At the HSE06 on r2SCAN geometries level, an In atom (neighbours O at 2.11, 2.14, 2.16, 2.20, 2.26 and 2.28 Å; nearest metal Zn at 2.90 Å; 5.02 Å from the defect) at an O vacancy (charge +1; the missing O was bonded to 1 In, 1 Ga and 1 Zn; nearest metals Zn at 1.7 Å, Ga at 1.9 Å, In at 2.7 Å, Zn at 3.3 Å and Zn at 3.3 Å) in amorphous In-Ga-Zn oxide (In:Ga:Zn = 5:1:6) (remark: a learned potential made the glass; it may ionize in a larger cell; this form is never the stable one in HSE06) shows a net s spin on the atom (in its PAW sphere) of 0.003 electrons, a net p spin on the atom (in its PAW sphere) of 0.003 electrons and a net d spin on the atom (in its PAW sphere) of 0.001 electrons.